Crystal; System; Theory; Remark; ΔE_TS relative to the clean surface (gas-phase reference for both) [eV]
CH₃CH(CH₃)OH(ads) → CH₃C(CH₃)OH(ads) + H(ads) on Mo(110) at a (CH₃)₃CN precoverage of 2.9 nm⁻²; 1.75 nm² cell; optB88-vdW//rev-vdW-DF2; "the same calculation in rev-vdW-DF2 missed its lab check on clean surfaces' barriers; the clean surface's cell may differ in width"; 0.93
reaction HCOOH* → HCOO* + H* on Ru(10-15) precovered with 2.2 TMM per nm²; 1.35 nm² cell, tmm: trimethylenemethane; optB88-vdW//rev-vdW-DF2; "the same calculation in rev-vdW-DF2 missed its lab check on clean surfaces' barriers; the layer has a lower arrangement that the search missed; the barrier may be too high, as the path starts above the reactants' lowest state; counts from the reactant's rearranged layer; the top may be too high, as its layer is in a higher form than the reactant's; the search may have missed a lower arrangement of the layer"; 0.21